DFT results

B2GP-PLYP-D3(BJ)//ωB97X-D3(BJ) run on gaseous Mg(thd)⁻, singlet, anion of: (2,2,6,6-tetramethyl-3,5-heptanedionato)magnesium finished: singlet-to-triplet electronic energy change = 0.38 eV
rev-vdW-DF2 run on C2H5-precovered (6.2 nm⁻²), Al-terminated θ-CuAl2(001) with adsorbed Al(C2H5)3, cell cross-section 1.46 nm^2 (remark: the surface itself rearranges) finished: Bader charge on the adsorbate (net) = 0.00 e, ΔWF on adsorption = 0.16 eV, largest harmonic frequency of the adsorbed species = 2987 1/cm
r²SCAN run on amorphous Ga-Zn mixed oxide with a molar Ga-to-Zn ratio of 2:1, O atom (bonded to 2 Ga and 1 Zn at 1.84 to 1.95 Å), defect-free, melt-quenched sample 2 (remark: such values missed their lab check; a learned potential made the glass) finished: C_Q (e²qQ/h) of ¹⁷O = 4.46 MHz, η (EFG) = 0.66
PBEsol ΔSCF on r2SCAN+rVV10 geometries run on (2×1)-reconstructed Si(100) surface with one Si–OH and one Si–H per dimer, all Si–OH on the same side of the row, O atom (in C2HF3O2; bonded to C, and to Si of the surface) of reacted CF3COOH (inserted into a surface Si-Si bond), adsorbed at a surface density of 0.85 × 10¹⁴ per cm² (remark: other products may be lower) finished: O 1s XPS binding energy referred to the vacuum level of the surface before adsorption and calibrated to a single measured peak = 536.59 eV
HSE run on interstitial N2 in amorphous In-Zn-O (In:Zn = 1:1), at a site beside a void where it rests at charge 0 as an N2 molecule, with N bonded to Zn at 2.36 Å, and N bonded to Zn at 2.37 Å, Fermi level at the conduction band minimum, against N2 gas (remark: a learned potential made the glass; not checked against measurements; without dispersion; one site in one model) finished: charged-state formation energy (q = 0) = 2.21 eV
r2SCAN-D4//PBE0-D3(BJ) run on gas-phase reaction ZnMe(OiPr) → ZnMe(OH) + propene (remark: not checked against measurements) finished: enthalpy of activation at 298 K (one step) = 237.5 kJ/mol
LAK on r2SCAN geometries run on amorphous In-Zn mixed oxide with a molar In-to-Zn ratio of 1:3, H atom (of a hydroxyl; nearest O at 1.006 and 1.67 Å; its O has Zn at 1.97 Å (which has 4 O), Zn at 2.07 Å (4 O), Zn at 2.15 Å (4 O)) at interstitial H (charge +1; as a hydroxyl; nearest metals Zn at 2.4 Å, Zn at 2.5 Å, Zn at 2.6 Å, In at 2.7 Å and Zn at 2.8 Å) (remark: such values missed their lab check, which had only other elements; a learned potential made the glass; includes a lasting rearrangement of the glass) finished: ²H quadrupole coupling constant C_Q = 0.178 MHz, η (EFG) = 0.07
optB88-vdW//r2SCAN+rVV10 run on NH2/NH-terminated amorphous Si3N4 (4.3 NH2/nm², 4.3 NH/nm²), butanethiol adsorbed, simulation cell cross-section 1.16 nm² (remark: not checked against measurements; one patch of a glass that a learned potential made; the slab has a lower form) finished: adsorption energy for molecular (undissociated) adsorption, negative if favourable = -0.87 eV
r2SCAN+rVV10 run on reorganized form of the bare monoclinic HfO2 (001) facet after HF adsorption to a coverage of 0.9 nm⁻², 1.05 nm^2 surface supercell (remark: from a provisional projection) finished: H-O ICOHP (avg.), added H attached to 1 O = -9.22 eV, ICOBI_avg (H–O) for added H with 1 H–O bonds = 0.73
transition-state theory on r2SCAN+rVV10 run on hydroxylated anatase TiO2(001) with 4.7×10¹⁴ cm⁻² terminal OH groups, reaction O-H* + MoO2Cl2 → O-MoO2Cl* + HCl (first ligand exchange), periodic surface cell, 1.28 nm² (remark: this method missed its lab check on barriers; the products lie above the transition state) finished: log10(rate/s⁻¹) per free site from the gas at 1 Torr, 100 °C = 4.2, log10(rate/s⁻¹) per free site from the gas at 1 Torr, 200 °C = 3.2, log10(rate/s⁻¹) per free site from the gas at 1 Torr, 300 °C = 2.5, log10(rate/s⁻¹) per free site from the gas at 1 Torr, 400 °C = 2.1
rev-vdW-DF2//r2SCAN+rVV10 run on YF3 (bulk) (Pnma), etch reaction YF3(s) + 2 C2H6(g) → YF(C2H5)2(g) + 2 HF(g) (remark: only r2SCAN+rVV10 has a lab check's verdict) finished: energy of the overall reaction per atom removed = 9.45 eV
harmonic transition-state theory on rev-vdW-DF2 run on reaction Ni(CH3CH(CH3)NCHCHNC(CH3)CH3)(iPr-dad)* → Ni(iPr-dad)* + CH3CH(CH3)NCHCHNC(CH3)CH3* on Ni/Si-terminated NiSi(111), iPr-dad: 1,4-diisopropyl-1,4-diazabutadiene (remark: this method missed its lab check on barriers; the surface itself rearranges; close to its periodic image, so may depend on the cell's size; the barrier may be far too high, as the path may not begin at the reactant's lowest pose; no saddle was found on the path) finished: log10 of the reverse reaction rate per site in s⁻¹ at unit coverages and 300 °C = -8.7
r2SCAN+rVV10 run on silicon-rich hydrogenated amorphous silicon nitride (SiN:H) with 13% H (modelled as Si52N56H16), reaction Si-Si + HF → Si-F + H-Si of one molecule with one Si-Si bond, at one 2.44 Å bond picked for a low product, with the attacked Si bonded to 3 N and 1 Si, and the leaving Si to 3 N and 1 Si at angles of 90°, 114° and 119° to the bond (remark: the glass is a bond-switching model) finished: ZPE correction to the energy of the reactant complex (relative to the isolated molecule and pristine glass) = 0.03 eV, ZPE-corrected minus uncorrected reaction energy (both measured from the free gas and the empty glass) = 0.07 eV
HSE06 ΔSCF on r2SCAN geometries run on am-InGaZnO4, O atom (neighbours Ga at 1.84 Å (which has 4 O), Zn at 1.89 Å (2 O), Zn at 1.98 Å (4 O); 3.25 Å from the defect) at an O vacancy holding one H (charge +1; as H on metal; the missing O was bonded to 1 Ga and 2 Zn; nearest metals Zn at 1.8 Å, Zn at 2.6 Å, Ga at 3.5 Å, Zn at 3.6 Å and Zn at 3.6 Å) (remark: not checked against measurements; a learned potential made the glass; includes a lasting rearrangement of the glass; without the cell's charged background, about 0.2 eV higher per unit of positive charge) finished: O 1s chemical shift in binding energy, referenced to the average of all O sites in the defect-free film = 0.74 eV
ωB97M-V/C-PCM//B3LYP-D4 run on NH2O⁻-mediated Si–N bond breaking in the Si(OH)3-NHSiH3 cluster model of silicon nitride in water, microsolvated by 3 extra waters, 1 mol/L etchant, associative route (remark: this method missed its lab check; ωB97M-V's Si-N barriers are far below those from measured etch rates) finished: Δ‡G at 25 °C (greatest increase from the reactants or any preceding local minimum) = 60.3 kJ/mol, log10 k (Eyring, per bond, k in s⁻¹, 25 °C, 1 M etchant) = 2.2
transition-state theory on HSE06-D3(BJ)//r2SCAN+rVV10 run on otherwise H-terminated GaN(0001) under −1.5% in-plane strain, reaction NH2* + H* → NH3(g) (recombinative desorption) at two neighbouring top atoms (Ga-NH2 and Ga-H), θ(H) = 3/4, in-plane cell area 1.02 nm² (remark: r2SCAN+rVV10 missed its lab check on barriers; the products lie above the transition state; the surface rearranged as it relaxed) finished: log10[k(700 °C)/s⁻¹] = 4.9, log10[k(900 °C)/s⁻¹] = 6.4, log10[k(1100 °C)/s⁻¹] = 7.5
GGA-PBEsol run on hydroxylated α-Al2O3(0001), with 15.3 bridging OH per nm², band of the bend of OH bonded to two Al (the 2nd highest in wavenumber of 3 such; one mode per cell) at the reacting site before the step O-H* + HfCl4 → O-HfCl3* + HCl, 1.4 nm² cell (remark: not checked against measurements; less sure, as it couples to atoms that were held; rough, from few k-points) finished: per-cell infrared absorption intensity summed over x and y in the surface plane = 13 km/mol
detailed balance with unit sticking on rev-vdW-DF2 run on CH3NC(CH3)NCH2 adsorbed on the Al-terminated RuAl(100) surface (remark: this method missed its lab check on binding energies) finished: log10 k_des (s⁻¹) at 200 °C = -16.0, log10 k_des (s⁻¹) at 300 °C = -9.8, log10 k_des (s⁻¹) at 400 °C = -5.5
HSE run on 3R-indium monoselenide, P at an interstitial site (P_i) (remark: a lower state may be missing; this method missed its lab check) finished: (+/0) thermodynamic transition level above the valence band edge = 0.43 eV, donor ionization energy (+/0) = 0.73 eV, acceptor ionization energy (0/−) = 0.70 eV, (0/−) thermodynamic transition level below the conduction band edge = 0.46 eV
CCSD(T)//ωB97X-D3(BJ) run on gas-phase ion-pair formation e⁻ + SiMe3Br → SiMe2Br⁺ + CH3⁻ + e⁻ (remark: not checked against measurements) finished: minimum energy thermochemically required for the reaction at 0 K = 10.59 eV
GGA-PBEsol run on copper (Fm-3m, no. 225), atomic Cl adsorbate on the (111)-oriented surface, hcp-hollow Cl, 3-fold coordinated by terrace Cu in the middle of a terrace 12.4 Å across, non-reconstructed (557) slab with close-packed A-type edges (square microfacets), 7.6 Å of step per Cl atom (remark: converged only to about 0.04 eV) finished: ΔΦ relative to the clean surface = 0.09 eV
RPBE on r2SCAN geometries run on Bi_Ta in a-TaN, mean of the per-site values (remark: not checked against measurements; a learned potential made the glass; some hops differ from the host atom's; only 2 sites gave a value; sites were chosen for an easy hop of the host's atom) finished: energy gained on bringing a Ta vacancy from far away to a neighbouring site = 2.10 eV
PBEsol on HSE06+D3(BJ) geometries run on amorphous Al2O3 on SnO(001), model's 7 O atoms bonded to two Al in the amorphous Al2O3 in a stack (remark: atoms' shifts narrowly missed their lab check; one small model of the interface; includes this model's interface dipole) finished: average initial-state binding-energy shift ΔEB of the O 1s level from its mean in the interior of the SnO = -1.62 eV, min. initial-state O 1s CLS (vs. SnO interior average) = -2.36 eV, highest initial-state O 1s core-level shift with respect to the mean in the SnO interior = -1.22 eV
HSE run on O-site N dopant in amorphous InGaZnO (In/Ga/Zn = 10/1/1), site mean (remark: a learned potential made the glass; not checked against measurements, and a related check on crystals missed; a single hole may be bound too weakly) finished: donor ionization energy (+/0) = 0.41 eV, (0/−) thermodynamic transition level below the conduction band edge = 0.39 eV, (+/0) thermodynamic transition level above the valence band edge = 1.65 eV, acceptor ionization energy (0/−) = 1.67 eV